{"compound": "H atom adsorbed on Rh(111) precovered with 2.5 methylcyclopentadienyl (MeCp) groups per nm²", "system": "surface cell area 1.57 nm²", "method": "RPBE//rev-vdW-DF2", "remark": "the same calculation in rev-vdW-DF2 missed its lab check on clean surfaces", "formation energy with H2(g) as the reference state [eV]": -0.24}